- tungsten diarsenide (WAs2) (space group No. 12): hybrid DFT (HSE06) density of states within about 0.2 eV of the Fermi level 0.266 states/eV per atom
- Pd4Au3Sn2 (space group C2/m), (100) surface, 8.4 Å film: hybrid DFT (HSE06) density of states within about 0.2 eV of the Fermi level 0.359 states/eV per atom